DFT results

- Pt$_{2}$Ca$_{5}$ (space group C2/c, no. 15): DFT (r2SCAN) field gradient Vzz (Pt) 8.55 ×10²¹ V/m², field gradient's asymmetry (Pt) 0.50
- AuPm$_{3}$O$_{6}$ (space group P$\bar{1}$, no. 2): DFT (r2SCAN) field gradient Vzz (Au) 14.6 ×10²¹ V/m², field gradient's asymmetry (Au) 0.45, quadrupole coupling size (Au) 193 MHz, highest NQR line (Au) 99.9 MHz
- PtPdMn$_{2}$ (space group I4/mmm, no. 139): DFT (r2SCAN) field gradient Vzz (Pt) 10.7 ×10²¹ V/m², field gradient's asymmetry (Pt) 0.00
- OsKP (space group P4/nmm, no. 129): r2SCAN+rVV10 field gradient Vzz (Os) 24.8 ×10²¹ V/m², field gradient's asymmetry (Os) 0.00